compound, space group, case, method, remark, "Ni impurity formation energy in the Mo-rich limit, referenced to bulk Ni [eV]", "Ni impurity formation energy in the C-rich limit, referenced to bulk Ni [eV]"
MoC, P-6m2, "Ni substituting for Mo, rich limits set by the pure elements or spontaneous vacancies, ignoring other compounds", PBEsol on r²SCAN geometries, not checked against measurements, 3.05, 2.60